Simulation summary

magnesium oxide (MgO), Os-on-Mg substitution, charge -1, spin 1/2, about D4h symmetry, nucleus: Mg with 6 O at 2.08 to 2.13 Å, 2.94 Å from the atom with the most spin, mean of 4 alike / DD-PBE0 on HSE06 geometries / e²qQ/h for ²⁵Mg: -1.14 MHz / local spin population from Voronoi analysis: 0.000 electrons
F-terminated m-HfO2(-111) (18.3 F nm⁻²), surface F atom (bonded to 2 Hf; 3.1 Å below the adsorbate-free surface's top heavy atom) beside intact adsorbed SiMe3(OMe), coverage 0.76 × 10¹⁴ cm⁻² / r2SCAN ΔSCF on r2SCAN+rVV10 geometries (remark: its lab check passed, but had no case like this; the surface is metastable, as it has a lower form; a bond of the surface opens) / F 1s binding energy (referenced to the vacuum level of the adsorbate-free surface, calibrated to one measured line): 693.39 eV
reaction Al(C2H5)2(dmap)* → Al(C2H5)2* + dmap* on Al-terminated θ-CuAl2(001), dmap: 1-dimethylamino-2-propoxide / harmonic transition-state theory on r2SCAN+rVV10//rev-vdW-DF2 (remark: the same calculation in rev-vdW-DF2 missed its lab check on barriers; no saddle, and the path may rise further) / log10(k_1/s⁻¹), forward step, T = 200 °C: 5.2 / log10(k_1/s⁻¹), forward step, T = 300 °C: 6.7 / log10(k_1/s⁻¹), forward step, T = 400 °C: 7.8 / log10 of the reverse rate coefficient in s⁻¹ per surface site at 300 °C, for unit coverages of the reacting species: 6.3 / log10 of the reactive sticking coefficient at 300 °C: 0.0
zinc selenide (ZnSe), Au-on-Zn substitution, energetically preferred configuration in each charge state / HSE06 hybrid DFT (remark: not checked against measurements) / relaxation volume in charge state -1 with the Fermi level at the valence band maximum: 5.6 Å³ / relaxation volume (charge state -1, electron reservoir at the CBM): -5.9 Å³ / slope of defect formation energy vs. (001) biaxial tensile strain, charge state -1, Fermi level at VBM: -18 meV/% / ∂E_form/∂ε for [110] uniaxial loading with free lateral relaxation, tensile strain positive, charge -1, Fermi energy at the VBM: -9 meV/%
the reaction SiCl3CH3* → CH3* + SiCl3* on Si/Ti-terminated Ti5Si3(0001) / RPBE//rev-vdW-DF2 (remark: not checked against measurements; the program warned about an electronic state) / energy of reaction with all species adsorbed separately: -1.95 eV
carbon (C) in #227, complex of a Be substitutional and an interstitial H atom, net spin moment: 1 μB for charge 0, 0 μB for charge -1 / DD-r2SCAN (remark: such values missed their lab check) / E_em^vert (e⁻ capture, initial q = 0): 4.30 eV / vertical photoionisation energy for electron release from charge state -1: 4.95 eV / classical (Franck-Condon) emission energy for radiative hole capture at charge -1: 0.64 eV / vertical optical ionization energy, hole to the valence band, initial charge state 0: 1.29 eV
Ag_i in amorphous AlN, q = +1, mean over supercells / r2SCAN meta-GGA (remark: a learned potential made the glass) / Bader atomic charge of Ag at the migration starting point: 0.30 e / N↑ − N↓ in the initial state of migration: 0.0 μ_B / minimum Ag–neighbour separation at the beginning of the migration path: 2.22 Å / elastic strain energy of the glass network at the start of migration: 0.63 eV
a single Mo adatom on two layers of pseudomorphic Pd on W(110) / r2SCAN+rVV10 (remark: the adatom is metastable, as it's lower once it enters or rearranges the surface; the added element's arrangement is assumed) / shortest distance to an Pd atom at the most stable adsorption site: 2.34 Å / Δz from the clean surface's topmost atom, at the most stable binding site: 1.20 Å / QTAIM (Bader) charge at the minimum-energy site: 0.90 e / abs(m_s) of the adatom from Hirshfeld partitioning, lowest-energy adsorption site: 1.33 μ_B
clean wurtzite ZnO(10-10), ordered monolayer of the carboxylic acid C12H22O2 (R-COOH → RCOO* + H*, R = undec-10-enyl, H* on a surface anion), surface density 3.98 molecules per nm², 2 in each cell / rev-vdW-DF2 (remark: this kind of calculation missed its lab check) / d_SAM (top uncoated-surface atom to top adsorbate atom, excl. H): 11.9 Å
silicon (Si), complex of a Pt substitutional and a Zn substitutional, charge -1, spin 1/2, about Cs symmetry, nucleus: Si with 4 Si at 2.35 to 2.36 Å, 5.9 Å from the atom with the most spin, mean of 2 alike / HSE06 hybrid DFT (remark: sensitive to the k-mesh; the isotropic part lacks core polarization) / ²⁹Si A-tensor principal component of least magnitude: -20.5 MHz / intermediate-magnitude principal value of the ²⁹Si hyperfine tensor: -21.1 MHz / largest-magnitude principal value of the ²⁹Si hyperfine tensor: -31.4 MHz
α-cristobalite SiO2(101) with 4.9 Q³ silanols/nm², O atom (in C4H12NO3Si; bonded to 2 O; accepting an H bond from O) of the adsorbed product of the step O-SiH2(NEt2)* + O3 → O-SiH2(NEtCHMe-OOOH)* (earlier: SiH2(NEt2)2 binds at O-H and loses NEt2 as HNEt2), coverage 0.61 × 10¹⁴ cm⁻² / r2SCAN on r2SCAN+rVV10 geometries (remark: the product may have lower forms) / Q_Bader of O (ground state): -0.11 e
clean GaN(10-10), ordered monolayer of the thiol C4H10S (R-SH → RS* + H*, R = butyl, H* on a surface anion), surface density 2.43 molecules per nm², 2 in each cell / optB88-vdW on rev-vdW-DF2 geometries (remark: not checked against measurements) / average reaction energy per adsorbate (uncoated surface and gas as reference, negative = favourable): -3.19 eV